{"compound": "amorphous InGaZnO_x (In/Ga/Zn molar ratio 3/2/1)", "system": "O atom (bonded to 3 Ga; 2.89 Å from the defect) at an O vacancy holding one H (charge -1; as H on metal; the missing O was bonded to 2 In and 1 Ga; nearest metals In at 1.9 Å, In at 2.1 Å, Ga at 2.4 Å, Ga at 3.3 Å and Ga at 3.4 Å)", "method": "HSE06 on r²SCAN geometries", "remark": "such values missed their lab check; a learned potential made the glass; it may ionize in a larger cell; metals trap two of the electrons, and in HSE06 such forms are almost never as stable as charge +1", "electric quadrupole coupling constant C_Q of the O-17 nucleus [MHz]": 5.30}
{"compound": "amorphous gallium-zinc oxide (5:1 Ga:Zn)", "system": "O atom (bonded to 2 Ga and 1 Zn; 3.88 Å from the defect) at an O vacancy with one H 2.4 Å away (charge -1; as H on metal; the missing O was bonded to 3 Ga; the metals nearest to the vacant site are Ga at 1.5 Å, Ga at 1.7 Å, Ga at 2.1 Å, Ga at 3.1 Å and Zn at 3.4 Å)", "method": "LAK on r²SCAN geometries", "remark": "such values missed their lab check; a learned potential made the glass; metals trap two of the electrons", "electric quadrupole coupling constant C_Q of the O-17 nucleus [MHz]": 5.39}
{"compound": "amorphous indium-gallium oxide (1:2 In:Ga)", "system": "O atom (bonded to 1 In and 2 Ga; 3.57 Å from the defect) at an O vacancy (charge +2; the missing O was bonded to 3 Ga; nearest metals Ga at 2.1 Å, Ga at 2.4 Å, Ga at 2.5 Å, In at 3.2 Å and Ga at 3.3 Å)", "method": "HSE06 on r²SCAN geometries", "remark": "such values missed their lab check; a learned potential made the glass", "electric quadrupole coupling constant C_Q of the O-17 nucleus [MHz]": 6.26}
{"compound": "amorphous indium-gallium oxide (1:5 In:Ga)", "system": "O atom (bonded to 2 In and 1 Ga; 3.80 Å from the defect) at an O vacancy with one H 4.1 Å away (charge +1; as H on metal; the missing O was bonded to 3 Ga; the metals nearest to the vacant site are Ga at 2.2 Å, Ga at 2.6 Å, Ga at 2.9 Å, Ga at 3.1 Å and Ga at 3.1 Å)", "method": "r2SCAN", "remark": "such values missed their lab check; a learned potential made the glass", "electric quadrupole coupling constant C_Q of the O-17 nucleus [MHz]": 4.55, "EFG tensor asymmetry": 0.71}
{"compound": "amorphous InGaZnO_x (In/Ga/Zn molar ratio 1/3/2)", "system": "O atom (bonded to 1 In, 1 Ga and 1 Zn; 3.02 Å from the defect) at an O vacancy with one H 2.5 Å away (charge -1; as H on metal; the missing O was bonded to 2 In, 1 Ga and 1 Zn; the metals nearest to the vacant site are In at 1.8 Å, In at 1.9 Å, Ga at 2.3 Å, Zn at 2.5 Å and Zn at 3.7 Å)", "method": "HSE06 on r²SCAN geometries", "remark": "such values missed their lab check; a learned potential made the glass; metals trap two of the electrons, and in HSE06 such forms are almost never as stable as charge +1", "electric quadrupole coupling constant C_Q of the O-17 nucleus [MHz]": 5.67}
{"compound": "amorphous InGaZnO_x (In/Ga/Zn molar ratio 4/1/1)", "system": "O atom (bonded to 3 In and 1 Zn at 2.07 to 2.48 Å), quenched structure 6, no defects", "method": "LAK on r²SCAN geometries", "remark": "such values missed their lab check; a learned potential made the glass", "electric quadrupole coupling constant C_Q of the O-17 nucleus [MHz]": -3.09}
{"compound": "amorphous indium-zinc oxide (1:2 In:Zn)", "system": "O atom (bonded to 2 In and 2 Zn; 3.29 Å from the defect) at an O vacancy holding one H (charge +1; as H on metal; the missing O was bonded to 4 Zn; nearest metals Zn at 1.8 Å, Zn at 1.8 Å, Zn at 2.0 Å, Zn at 2.4 Å and Zn at 3.1 Å)", "method": "HSE06 on r²SCAN geometries", "remark": "such values missed their lab check; a learned potential made the glass", "electric quadrupole coupling constant C_Q of the O-17 nucleus [MHz]": 1.45}
{"compound": "amorphous gallium-zinc oxide (1:2 Ga:Zn)", "system": "O atom (bonded to 1 Ga and 2 Zn at 1.82 to 1.98 Å), quenched structure 7, no defects", "method": "LAK on r²SCAN geometries", "remark": "such values missed their lab check; a learned potential made the glass; the sign means little, as η is near 1", "electric quadrupole coupling constant C_Q of the O-17 nucleus [MHz]": 4.51}
{"compound": "amorphous indium-gallium oxide (1:1 In:Ga)", "system": "O atom (bonded to 1 In and 2 Ga; 2.76 Å from the defect) at interstitial H (charge +1; as a hydroxyl; nearest metals Ga at 2.4 Å, Ga at 2.5 Å, Ga at 2.5 Å, Ga at 2.6 Å and In at 3.2 Å)", "method": "r2SCAN", "remark": "such values missed their lab check; a learned potential made the glass; the sign means little, as η is near 1", "electric quadrupole coupling constant C_Q of the O-17 nucleus [MHz]": 4.49, "EFG tensor asymmetry": 0.97}
{"compound": "amorphous In-Zn oxide (In:Zn = 1:5)", "system": "O atom (neighbours Zn at 1.97 Å (which has 4 O), In at 2.06 Å (4 O), In at 2.10 Å (5 O); 2.43 Å from the defect) at an O vacancy holding one H (charge +1; as H on metal; the missing O was bonded to 2 In and 2 Zn; nearest metals Zn at 1.9 Å, In at 2.2 Å, In at 2.4 Å, Zn at 2.7 Å and Zn at 3.6 Å)", "method": "r2SCAN", "remark": "such values missed their lab check; a learned potential made the glass", "electric quadrupole coupling constant C_Q of the O-17 nucleus [MHz]": 5.40, "EFG tensor asymmetry": 0.46}
{"compound": "amorphous indium-gallium oxide (2:1 In:Ga)", "system": "O atom (bonded to 1 In and 3 Ga; to 3 Ga without the defect; 3.64 Å from the defect) at an O vacancy holding one H (charge -1; as H on metal; the missing O was bonded to 2 In and 2 Ga; nearest metals In at 1.6 Å, In at 2.0 Å, Ga at 2.2 Å, Ga at 3.0 Å and Ga at 3.3 Å)", "method": "HSE06 on r²SCAN geometries", "remark": "such values missed their lab check; a learned potential made the glass; it may ionize in a larger cell; metals trap two of the electrons, and in HSE06 such forms are almost never as stable as charge +1; includes a lasting rearrangement of the glass", "electric quadrupole coupling constant C_Q of the O-17 nucleus [MHz]": -3.42}
{"compound": "amorphous InGaZnO_x (In/Ga/Zn molar ratio 2/3/1)", "system": "O atom (bonded to 4 In; 2.95 Å from the defect) at interstitial H (charge -1; as H on metal; nearest metals In at 1.9 Å, In at 1.9 Å, In at 2.8 Å, Ga at 3.0 Å and Ga at 3.1 Å)", "method": "HSE06 on r²SCAN geometries", "remark": "such values missed their lab check; a learned potential made the glass; usually not the lowest form at this charge; includes a lasting rearrangement of the glass", "electric quadrupole coupling constant C_Q of the O-17 nucleus [MHz]": 4.44}